HSE12s predicts that a (100) slab of CaRuCuSi2 (thickness of about 8 Å, with substitution of the outermost Ca by Sr) has a vacuum work function of 3.54 eV.
HSE06 hybrid DFT predicts that a (10-10) slab of trigonal La3BiSe2 in P-3m1 (slab thickness = 3.8 Å) (remark: doubtful) has a theoretical VBM–CBM gap of 0.59 eV.
HISS+SOC predicts that a (100) slab of tetragonal In2TeS4 in I4/m (slab thickness = 7.3 Å) has an E_vac − E_CBM of 3.84 eV.
HSE06 hybrid DFT predicts that the (010) surface of Pd3Ag4 in Immm (4.0 Å film) has a theoretical VBM–CBM gap of 0.00 eV.
DFT-LDA predicts that Nb substituting for Al in PdAl in P213 (1 in 16) (remark: doubtful: it includes the strain energy of another functional's geometry) has an energy of substitution of 2.01 eV.
AM05 gives a (100) slab of tetragonal Fe4Pd4Ni5 in I4/m (slab thickness = 4.7 Å) a magnetic moment of 1.33 μ_B/atom.
r2SCAN meta-GGA gives tetragonal KAg2VO4 in I-42m a volume of 15.2 Å^3/atom.
HISS gives a (100) slab of tetragonal YbCu2Si2 in I4/mmm (slab thickness = 5.9 Å) a near-Fermi-level density of states (DOS, window half-width ≈ 0.2 eV) of 0.287 states/eV per atom.